Calculated properties

crystal & space group & case & functional & energy of formation [eV/atom] \\
\hline
PbSnO₄ & Cmmm & - & r²SCAN & -1.40 \\
CuZn₂AlSe₄ & Cm & - & r²SCAN & -0.78 \\
NdCBr & C2/m & - & vdW-DF-cx & -1.11 \\
Ti₂PbC MAX phase & - & - & GGA-PBEsol & -0.66 \\
HfAs2 & Pnma & - & r2SCAN+rVV10 & -0.89 \\
Zn₂Sn₂Sb₃N & C2 & - & r²SCAN & 0.03 \\
Ti₄ZnBi₂ & I4/mcm & - & r²SCAN & -0.27 \\
Ho₄PtGa₁₂ & Im-3m & - & r²SCAN & -0.67 \\
CaNi₃Zn₂ & P6/mmm & - & r²SCAN & -0.25 \\
SrYScTe₄ & P2/m & - & r2SCAN+rVV10 & -1.67 \\
PdSe₆I₂ & P-1 & - & optB86b-vdW & -0.07 \\
SrMg₂(PO₄)₂ & P-3 & - & r²SCAN & -2.93 \\
Pd₆Au₅Ge & Immm & - & r²SCAN & -0.22 \\
BiSb₃S₆ & P2₁/m & - & r2SCAN+rVV10 & -0.33 \\
RbTi3Bi5 & P6/mmm & no spin & r2SCAN+rVV10 & -0.36 \\
Mn2V3O8 & C2/m & - & r2SCAN+U & -2.35 \\
VNiSi & Pnma & - & r²SCAN & -0.62 \\
RbLiCl₂ & Cmcm & - & r2SCAN+rVV10 & -2.21 \\
Rh₂ZrGa & I4/mmm & - & r²SCAN & -0.94 \\
Hg₃MnS₄ & R3m & - & HSE06 & -0.48 \\
HoMoB₄ & Pbam & - & r²SCAN & -0.70 \\
MgTi & Cmme & - & r²SCAN & 0.03 \\
Y2SiTe & R-3m & - & r²SCAN & -1.30 \\
CdZr(PO₄)₂ & C2/m & - & HSE06 & -2.53 \\